Simulation summary

r²SCAN run on ZrIrBi (F-43m) finished: B/G = 2.32, longitudinal acoustic velocity = 4.34 km/s, shear-wave speed c_s = 2.27 km/s, average sound velocity = 2.54 km/s, θ_Debye = 268 K, minimum lattice thermal conductivity = 0.62 W m⁻¹ K⁻¹
HSE run on rhombohedral BaS₈V₆ (R3̄) finished: theoretical band gap = 0.6 eV
r²SCAN run on orthorhombic In₃Y₂ (Fdd2) finished: imaginary dielectric function ε_2 (interband only) at 3 eV = 15, imaginary dielectric function ε_2 (interband only) at 5 eV = 8.0
r²SCAN shifted to the HSE06 gap run on rhombohedral MgS (R3m) finished: RI (long-wavelength limit) = 1.97, optical permittivity ε_opt = 3.87, refractive index at 589 nm = 2.02, long-wavelength refractive-index anisotropy = 0.011, birefringence value (Δn) at λ = 589 nm = 0.014, Abbe number = 25; vs observed: MgS (Fm-3m): refractive index = 2.268 (at 589 nm, 298 K); MgS (rock salt, Fm-3m): electronic permittivity = 5.1
r²SCAN run on tetragonal InPt₃Sn₄Sr₂ (P4̄m2) finished: volume = 24 Å³ per atom
r²SCAN+rVV10 run on Cu2CrSe4 (I-42m) finished: m_e* in the ab plane = 1.7 mₑ, m_e* along c = 1.8 mₑ
r²SCAN run on anti-bixbyite N₂Zn₃ finished: zinc 3d occupation number per atom = 10, DOS-weighted average of E − E_VBM over occupied Zn 3d states = -6.35 eV, nitrogen 2p occupation number per atom = 4.9, DOS-weighted average of E − E_VBM over occupied N 2p states = -3.28 eV
r²SCAN run on tetragonal Al₂InNi₉ (P4/mmm) finished: average volume of nickel atoms by Bader partitioning = 12.7 Å³, average volume of indium atoms by Bader partitioning = 13.8 Å³, average volume of aluminum atoms by Bader partitioning = 5.1 Å³
r²SCAN run on wurtzite LaN finished: electron DOS mass m_de = 0.44 mₑ, effective density of states in the conduction band at 300 K = 7.3e+18 per cm³, energy separation to the next conduction band = 1.45 eV, effective mass of holes = 1.5 mₑ, hole density-of-states effective mass = 2.7 mₑ, effective density of states in the valence band at 300 K = 1.1e+20 per cm³
r²SCAN run on orthorhombic Fe₄Ni (Fmmm) finished: imaginary dielectric function ε_2 (interband only) at 3 eV = 15, imaginary dielectric function ε_2 (interband only) at 5 eV = 6.3
r²SCAN+rVV10 run on monoclinic BeCdTe₂ (Cm) finished: average volume of cadmium atoms by Bader partitioning = 23.5 Å³, average volume of beryllium atoms by Bader partitioning = 3.2 Å³, average volume of tellurium atoms by Bader partitioning = 42.4 Å³
r²SCAN+rVV10 run on monoclinic KSe₃TiZn (P2₁/m) finished: theoretical band gap E_g of the nonmetallic spin channel = 1.44 eV
r²SCAN+rVV10 run on trigonal Cl₆InPaTl (P3̄1c) finished: protactinium site moment = 0.93 μ_B
r²SCAN+rVV10 run on monoclinic CaCl₈Ga₂ (C2/m) finished: elastic stiffness constant C46 = -1.1 GPa
r²SCAN+rVV10 run on Rb4OTe (Cmcm) finished: electron mass parallel to the b-axis = 0.31 mₑ, m_e* along c = 0.31 mₑ, effective mass of electrons along the crystallographic a axis = 0.35 mₑ
r²SCAN run on orthorhombic B₂OsPu (Pnma) finished: bulk modulus K = 219 GPa
r²SCAN run on orthorhombic BPd₃ (Imm2) finished: shear modulus = 42.4 GPa, elastic modulus (E) = 118 GPa, lateral contraction ratio ν = 0.39, calculated density = 10.5 g/cm³, bulk modulus = 171 GPa, A^U = 2.8; vs observed: BPd3 (Pnma): density = 10.925 g/cm³ (X-ray)
r²SCAN+U run on Dy2VO5 (P21/c) finished: electron DOS mass m_de = 6.9 mₑ, effective density of states in the conduction band at 300 K = 4.5e+20 per cm³, separation between the lowest conduction band and the next one of the same spin = 0.01 eV, effective mass of holes = 14 mₑ, hole density-of-states effective mass = 11 mₑ, effective density of states in the valence band at 300 K = 9.2e+20 per cm³
HSE run on triclinic C₆H₁₄N₂O₁₀ (P1̄) finished: theoretical band gap = 4.3 eV
r²SCAN run on tetragonal AlCuTi₂ (P4/mmm) finished: intraband plasma frequency = 4.58 eV, v_F,rms = 4.82 ×10⁵ m/s, interconnect figure of merit ρλ = 12.0 ×10⁻¹⁶ Ω m², minimum plasma energy ħω_p = 3.47 eV, max. plasma freq. = 5.05 eV, product of resistivity and electron mean free path along the most favourable axis = 10.1 ×10⁻¹⁶ Ω m²
r²SCAN run on cubic Ca₆FGe₂N (Fm3̄m) finished: r2SCAN-calculated gap in the absence of spin-orbit effects = 0.44 eV
r²SCAN+U run on monoclinic BaCoO₆Te (C2) finished: average volume of barium atoms by Bader partitioning = 25.7 Å³, average volume of cobalt atoms by Bader partitioning = 6.8 Å³, average volume of tellurium atoms by Bader partitioning = 8.7 Å³, average volume of oxygen atoms by Bader partitioning = 14.7 Å³
r²SCAN+rVV10 run on monoclinic C₄H₁₆In₂N₂S₇Sb₂ (C2/c) finished: average volume of nitrogen atoms by Bader partitioning = 10.3 Å³, average volume of hydrogen atoms by Bader partitioning = 5.5 Å³, average volume of indium atoms by Bader partitioning = 18.7 Å³, average volume of antimony atoms by Bader partitioning = 25.8 Å³, average volume of carbon atoms by Bader partitioning = 9.7 Å³, average volume of sulfur atoms by Bader partitioning = 32.9 Å³
r²SCAN run on orthorhombic Al₄CaGa₂ (Cmmm) finished: L* = 85, CIE a* = 0.00, colour coordinate b* = -5, CIELAB chroma = 5